DFT results

O₃ on hydroxylated wurtzite ZnO(0001) (5.6 bridging OH/nm²) (adsorbed as the whole molecule, 0.92 per square nanometre) was studied in rev-vdW-DF2//r²SCAN+rVV10 (remark: not checked against measurements; the gap nearly closes, so it's sensitive to the cell and method; the slab has an unscreened polarization field; a bond of the surface opens), where its adsorbate binding energy E_b (more negative = stronger binding) equals -1.18 eV.
Within ωB97M(2)//PBE0-D3(BJ), the gas-phase reaction Si(OMe)3(Me-amd) → Si(OMe)2(Me-amd) + OMe (Me-amd: N,N'-dimethylacetamidinato) (remark: not checked against measurements) is found to have a BDE_298 of 462.8 kJ mol⁻¹.
Within HSE, an O vacancy with added N near the interface of monoclinic HfO2(001) on amorphous SiO2 (0.2 Å from interface 1 in m-HfO₂) (remark: one site in one model) is found to have a net spin magnetic moment in charge state 0 of 1 μB, a N–Si bond length, the shortest bond of the N atom, in charge state 0 of 1.725 Å, a q_IAO(N), charge state 0 of -0.74 e and a Hirshfeld spin population of the most spin-polarized atom, N, charge state 0 of 0.75 μB.
the gas-phase dissociation Pt(acac) → Pt + acac (acac: acetylacetonato) was studied in r²SCAN-D4//ωB97X-D3(BJ) (remark: not checked against measurements; a ground state's spin is unsure), where its bond dissociation energy at 0 K equals 3.11 eV.